First-principles data

Ba3ZrRu2O9 (barium zirconium ruthenium oxide) (P63/mmc, No. 194)
functional: HSE06
calculated band gap: 1.09 eV

Au2PdIn intermetallic (F-43m, No. 216)
functional: r2SCAN
calculated band gap: 0.00 eV